Neutral antisite Se on the In sublattice (site 7 of 8) in a sheet of In$_8$Te$_2$Se$_3$S$_3$ (32-atom cell, from the pure elements) was studied in HSE06 (remark: doubtful: it includes the strain energy of another functional's geometry), where its defect formation enthalpy ΔH$_f$ equals 2.09 eV. Within PBEsol, the (101) surface of V2MnRu3 in P4/mmm (8.5 Å film) (remark: not the ground state) is found to have an electron work function of 4.09 eV. Pd substituting for Ir (site 2 of 3) in Sc3Ir2Ni in P-3m1 (1 in 12) was studied in r2SCAN+rVV10, where its density of electronic states g(E) within roughly 0.4 eV on either side of the Fermi level equals 0.483 states/eV per atom. Within r2SCAN, Ge substituting for Sb in Zn3SbI3 in Pm (1 in 4) is found to have a length of lattice vector a of 7.235 angstrom, a length of lattice vector b of 4.240 angstrom, a c lattice constant of 7.650 angstrom, a doped-site bond distance d$_{avg}$, averaged over the 4 nearest neighbours of 2.387 angstrom and a ΔV$_{atom}$/V$_{atom}$ of -2.244 %. Within r2SCAN, MgTi2C in P63/mmc is found to have a density of electronic states g(E) within roughly 0.2 eV on either side of the Fermi level of 0.674 states/eV per atom. A neutral Hf vacancy (next to 2 S and 4 Se) in a sheet of HfSSe (36-atom cell) was studied in HISS+SOC, where its calculated largest gap near E$_F$ equals 2.045 eV and its calculated occupied-unoccupied gap equals 2.045 eV. I incorporated on the Se sublattice in Pb$_3$S$_2$Se in C2/c, No. 15 (1 in 6) was studied in HSE06 (remark: doubtful), where its substitution energy E$_{sub}$ equals 0.89 eV. CaAuAl (10-10) in P-62m, No. 189 (18.5 Å film) was studied in LDA, where its electron work function equals 2.96 eV. Within r2SCAN, neutral antisite Al on the Pt sublattice in Ir$_3$PtAl$_4$ in P4/mmm, No. 123 (32-atom cell) is found to have a density of electronic states g(E) within roughly 0.4 eV on either side of the Fermi level of 0.223 states/eV per atom. TiTa2NbC4 in P4/mmm was studied in TPSS, where its density of electronic states g(E) within roughly 0.4 eV on either side of the Fermi level equals 0.321 states/eV per atom. Within optB86b-vdW, Sc$_3$AgRh$_2$Ge$_3$ in Amm2, No. 38 is found to have a density of electronic states g(E) within roughly 0.4 eV on either side of the Fermi level of 0.541 states/eV per atom. LaGaTeSe in Pm, No. 6 was studied in BLYP, where its E$_{form}$ equals -1.27 eV/atom. Within r2SCAN, La$_3$Pt$_2$Ge$_4$ in C2/m, No. 12 is found to have a cell volume per atom of 23.2 A^3/atom. Within PBEsol, B substituting for N in Zr2ZnN in P63/mmc (5.56% B) is found to have a density of electronic states g(E) within roughly 0.4 eV on either side of the Fermi level of 0.585 states/eV per atom. Within r2SCAN, B substituting for C in TaMoCN in P-3m1 (1 in 8) is found to have a substitution energy E$_{sub}$ of 0.54 eV. Hf incorporated on the Nb sublattice (15-fold site) in Nb$_5$AlSn$_2$ in C2/c, No. 15 (1 in 20) was studied in r2SCAN+SOC (remark: doubtful: the cells may differ in a second way, such as a distortion that only some of them made, so their differences needn't come from the stated change), where its density of electronic states g(E) within roughly 0.4 eV on either side of the Fermi level equals 0.581 states/eV per atom.